Simulation summary

When monoclinic Rb6I3Br2Cl (space group C2/m) is calculated with r2SCAN + SOC, the valence-band spin splitting is 0.00 meV, the linear spin-splitting coefficient for holes is 0.00 eV Å, the conduction-band spin splitting is 0.00 meV and the conduction-band spin-splitting coefficient α is 0.00 eV Å.
When rhombohedral Sn3PS4Cl3 (space group R3) is calculated with r2SCAN + SOC, the valence-band spin splitting is 20 meV, the linear spin-splitting coefficient for holes is 0.10 eV Å and the conduction-band spin splitting is 110 meV.
When K2Pt(SH)6 (space group P-3) is calculated with r2SCAN + SOC, the valence-band spin splitting is 0.00 meV, the linear spin-splitting coefficient for holes is 0.00 eV Å, the conduction-band spin splitting is 0.00 meV and the conduction-band spin-splitting coefficient α is 0.00 eV Å.
We ran r2SCAN + SOC on InSnSe3 (space group P-31m) and found that its valence-band spin splitting is 0.00 meV, its linear spin-splitting coefficient for holes is 0.00 eV Å, its conduction-band spin splitting is 0.00 meV and its conduction-band spin-splitting coefficient α is 0.00 eV Å.
We ran r2SCAN + SOC on triclinic AgI4 (space group P1) and found that its valence-band spin splitting is 55 meV, its conduction-band spin splitting is 6 meV and its conduction-band spin-splitting coefficient α is 0.11 eV Å.
We ran r2SCAN + SOC on rhombohedral Ag2TlKBr6 (space group R3) and found that its valence-band spin splitting is 31 meV, its conduction-band spin splitting is 0.00 meV and its conduction-band spin-splitting coefficient α is 0.08 eV Å.
When monoclinic Y2O3 (space group C2/m) is calculated with r2SCAN + SOC, the valence-band spin splitting is 0.00 meV, the linear spin-splitting coefficient for holes is 0.00 eV Å, the conduction-band spin splitting is 0.00 meV and the conduction-band spin-splitting coefficient α is 0.00 eV Å.
We ran r2SCAN + SOC on Mg2Ge3O8 (space group C2/m) and found that its valence-band spin splitting is 0.00 meV, its linear spin-splitting coefficient for holes is 0.00 eV Å, its conduction-band spin splitting is 0.00 meV and its conduction-band spin-splitting coefficient α is 0.00 eV Å.
We ran r2SCAN + SOC on monoclinic Tl4SiS4 (space group Cc) and found that its valence-band spin splitting is 10 meV, its linear spin-splitting coefficient for holes is 0.11 eV Å and its conduction-band spin splitting is 77 meV.
We ran r2SCAN + SOC on trigonal TiRbCsBr6 (space group P312) and found that its valence-band spin splitting is 34 meV and its conduction-band spin splitting is 0.00 meV.
When tetragonal MoAl6Sr4O16 (space group I-4m2) is calculated with r2SCAN + SOC, the valence-band spin splitting is 0.00 meV and the conduction-band spin splitting is 0.00 meV.
We ran r2SCAN + SOC on rhombohedral HfAg3Y3Se8 (space group R-3m) and found that its valence-band spin splitting is 0.00 meV, its linear spin-splitting coefficient for holes is 0.00 eV Å, its conduction-band spin splitting is 0.00 meV and its conduction-band spin-splitting coefficient α is 0.00 eV Å.
When monoclinic ScBi2K3Te6 (space group C2/m) is calculated with r2SCAN + SOC, the valence-band spin splitting is 0.00 meV, the linear spin-splitting coefficient for holes is 0.00 eV Å, the conduction-band spin splitting is 0.00 meV and the conduction-band spin-splitting coefficient α is 0.00 eV Å.
We ran r2SCAN + SOC on monoclinic C16H20S2Si2 (space group P21/c) and found that its valence-band spin splitting is 0.00 meV, its linear spin-splitting coefficient for holes is 0.00 eV Å, its conduction-band spin splitting is 0.00 meV and its conduction-band spin-splitting coefficient α is 0.00 eV Å.
We ran r2SCAN + SOC on tetragonal Al2BeSe4 (space group I-4) and found that its valence-band spin splitting is 0.00 meV and its conduction-band spin splitting is 0.00 meV.
When wurtzite LiBr is calculated with r2SCAN + SOC, the valence-band spin splitting is 0.00 meV and the conduction-band spin splitting is 0.00 meV.
When SnH3SBr3 (space group Pmc21) is calculated with r2SCAN + SOC, the valence-band spin splitting is 0.00 meV, the linear spin-splitting coefficient for holes is 0.20 eV Å, the conduction-band spin splitting is 38 meV and the conduction-band spin-splitting coefficient α is 0.62 eV Å.
We ran r2SCAN + SOC on rhombohedral CaTlSeCl (space group R3m) and found that its valence-band spin splitting is 5 meV, its linear spin-splitting coefficient for holes is 0.16 eV Å, its conduction-band spin splitting is 100 meV and its conduction-band spin-splitting coefficient α is 0.52 eV Å.
When orthorhombic SnAlCuSe4 (space group Imma) is calculated with r2SCAN + SOC, the valence-band spin splitting is 0.00 meV, the linear spin-splitting coefficient for holes is 0.00 eV Å, the conduction-band spin splitting is 0.00 meV and the conduction-band spin-splitting coefficient α is 0.00 eV Å.
We ran r2SCAN + SOC on BaMgH4 (space group Cmcm) and found that its valence-band spin splitting is 0.00 meV, its linear spin-splitting coefficient for holes is 0.00 eV Å, its conduction-band spin splitting is 0.00 meV and its conduction-band spin-splitting coefficient α is 0.00 eV Å.
When triclinic C7H7BrN2O (space group P-1) is calculated with r2SCAN + SOC, the valence-band spin splitting is 0.00 meV, the linear spin-splitting coefficient for holes is 0.00 eV Å, the conduction-band spin splitting is 0.00 meV and the conduction-band spin-splitting coefficient α is 0.00 eV Å.
When rhombohedral PbCs6Cl8 (space group R-3) is calculated with r2SCAN + SOC, the valence-band spin splitting is 0.00 meV, the linear spin-splitting coefficient for holes is 0.00 eV Å, the conduction-band spin splitting is 0.00 meV and the conduction-band spin-splitting coefficient α is 0.00 eV Å.
We ran r2SCAN + SOC on orthorhombic GaScBa2O5 (space group Imma) and found that its valence-band spin splitting is 0.00 meV, its linear spin-splitting coefficient for holes is 0.00 eV Å, its conduction-band spin splitting is 0.00 meV and its conduction-band spin-splitting coefficient α is 0.00 eV Å.
We ran r2SCAN + SOC on Rb2HfI4Br2 (space group I4/mmm) and found that its valence-band spin splitting is 0.00 meV, its linear spin-splitting coefficient for holes is 0.00 eV Å, its conduction-band split-off energy is 0.28 eV, its conduction-band spin splitting is 0.00 meV and its conduction-band spin-splitting coefficient α is 0.00 eV Å.
When triclinic C8H3Cl3N2O2 (space group P-1) is calculated with r2SCAN + SOC, the valence-band spin splitting is 0.00 meV, the linear spin-splitting coefficient for holes is 0.00 eV Å, the conduction-band spin splitting is 0.00 meV and the conduction-band spin-splitting coefficient α is 0.00 eV Å.
We ran r2SCAN + SOC on 27H-SiC (space group P3m1) and found that its valence-band spin splitting is 0.00 meV and its conduction-band spin splitting is 0.00 meV.
We ran r2SCAN + SOC on orthorhombic TaIn2BiO8 (space group Cmmm) and found that its valence-band spin splitting is 0.00 meV, its linear spin-splitting coefficient for holes is 0.00 eV Å, its conduction-band spin splitting is 0.00 meV and its conduction-band spin-splitting coefficient α is 0.00 eV Å.
We ran r2SCAN + SOC on trigonal W2AlTlO8 (space group P-3m1) and found that its valence-band spin splitting is 0.00 meV, its linear spin-splitting coefficient for holes is 0.00 eV Å, its conduction-band spin splitting is 0.00 meV and its conduction-band spin-splitting coefficient α is 0.00 eV Å.
When monoclinic ordered Na1.5Li0.5HfSe3 (space group C2/m) is calculated with r2SCAN + SOC, the valence-band spin splitting is 0.00 meV, the linear spin-splitting coefficient for holes is 0.00 eV Å, the conduction-band spin splitting is 0.00 meV and the conduction-band spin-splitting coefficient α is 0.00 eV Å.
We ran r2SCAN + SOC on triclinic C26H10F2N4Se2 (space group P-1) and found that its valence-band spin splitting is 0.00 meV, its linear spin-splitting coefficient for holes is 0.00 eV Å, its conduction-band spin splitting is 0.00 meV and its conduction-band spin-splitting coefficient α is 0.00 eV Å.
We ran r2SCAN + SOC on rhombohedral NbCs3OS3 (space group R3m) and found that its valence-band spin splitting is 0.00 meV and its conduction-band spin splitting is 0.00 meV.
When tetragonal Au2CdBr4 (space group I-42m) is calculated with r2SCAN + SOC, the valence-band spin splitting is 9 meV, the linear spin-splitting coefficient for holes is 0.21 eV Å, the conduction-band spin splitting is 0.00 meV and the conduction-band spin-splitting coefficient α is 0.10 eV Å.